Computed values

- HgCdMg2Te4 in No. 8, (010) surface plane, 11.7 Å thick layer: GGA-PBE mean distance to the nearest neighbour 2.798 Å, distance between the film's outermost nuclei 9.830 Å, shortest distance between two atoms 2.749 Å
- Ga3PAsSb in No. 156, (11-20) surface plane, 8.2 Å thick layer: GGA-PBE mean distance to the nearest neighbour 2.456 Å, distance between the film's outermost nuclei 7.302 Å, shortest distance between two atoms 2.345 Å
- CSi3 in No. 160, (11-20) surface plane, 6.6 Å thick layer: GGA-PBEsol mean distance to the nearest neighbour 1.983 Å, distance between the film's outermost nuclei 6.449 Å, shortest distance between two atoms 1.829 Å
- Al2In3As2Sb3 in No. 44, (100) surface plane, 6.7 Å thick layer: GGA-PBE mean distance to the nearest neighbour 2.660 Å, distance between the film's outermost nuclei 5.165 Å, shortest distance between two atoms 2.473 Å
- CuPd2Li in No. 225, (110) surface plane, 6.4 Å thick layer: GGA-PBE mean distance to the nearest neighbour 2.548 Å, distance between the film's outermost nuclei 4.678 Å, shortest distance between two atoms 2.485 Å
- GaIn2As2Sb in No. 156, (11-20) surface plane, 6.6 Å thick layer: GGA-PBE mean distance to the nearest neighbour 2.616 Å, distance between the film's outermost nuclei 5.330 Å, shortest distance between two atoms 2.458 Å
- MnCo2Pd in P4mm, (110) surface, 3.9 Å film: GGA-PBE mean distance to the nearest neighbour 2.409 Å, distance between the film's outermost nuclei 2.051 Å, shortest distance between two atoms 2.253 Å
- MnP-type PdGe in Pnma, (001) surface, 9.3 Å film: GGA-PBEsol mean distance to the nearest neighbour 2.488 Å, distance between the film's outermost nuclei 8.311 Å, shortest distance between two atoms 2.464 Å
- ZnGaInO4 in No. 160, (11-20) surface plane, 8.2 Å thick layer: r²SCAN mean distance to the nearest neighbour 1.940 Å, distance between the film's outermost nuclei 6.809 Å, shortest distance between two atoms 1.841 Å
- Sr2ZrTiO6 in I4/m, (100) surface, 5.6 Å film: GGA-PBEsol mean distance to the nearest neighbour 2.007 Å, distance between the film's outermost nuclei 4.788 Å, shortest distance between two atoms 1.767 Å
- AlGaCu2O4 in No. 164, (10-10) surface plane, 12.6 Å thick layer: GGA-PBEsol mean distance to the nearest neighbour 1.865 Å, distance between the film's outermost nuclei 12.02 Å, shortest distance between two atoms 1.826 Å
- In2PSb in No. 166, (11-20) surface plane, 3.9 Å thick layer: GGA-PBEsol mean distance to the nearest neighbour 2.609 Å, distance between the film's outermost nuclei 2.796 Å, shortest distance between two atoms 2.541 Å
- ScVSi4 in F222, (110) surface, 8.3 Å film: GGA-PBEsol mean distance to the nearest neighbour 2.470 Å, distance between the film's outermost nuclei 7.049 Å, shortest distance between two atoms 2.393 Å
- ZrHfN2 in No. 123, (110) surface plane, 11.4 Å thick layer: GGA-PBE mean distance to the nearest neighbour 2.238 Å, distance between the film's outermost nuclei 9.342 Å, shortest distance between two atoms 2.162 Å
- rock-salt BiLu, (001) surface plane, 15.3 Å thick layer: GGA-PBEsol mean distance to the nearest neighbour 3.025 Å, distance between the film's outermost nuclei 12.61 Å, shortest distance between two atoms 2.965 Å
- delta-SnAu, (10-10) surface plane, 7.6 Å thick layer: GGA-PBE mean distance to the nearest neighbour 2.832 Å, distance between the film's outermost nuclei 5.875 Å, shortest distance between two atoms 2.825 Å